DFT results

polar orthorhombic (Pca21) HfO2 with Y on 6.25% of the cation sites and compensating vacancies on 1.56% of the O sites, stress-free, one quasi-random Hf30Y2O63 cell / LDA (remark: not checked against measurements) / Hill-averaged bulk modulus: 230 GPa / shear modulus (Voigt–Reuss–Hill average): 110 GPa
polar Pca2₁ phase of HfO2 with 3.12 cat.% Gd and F on 1.56% of anion sites, stress-free, one quasi-random Hf31GdO63F cell / PBEsol (remark: not checked against measurements) / Hill-averaged bulk modulus: 217 GPa / shear modulus (Voigt–Reuss–Hill average): 110 GPa